{"formula": "tetraboron carbide", "sg": "Cc, No. 9", "case": "(010) slab", "xc": "r²SCAN", "ionization potential [eV]": 5.06}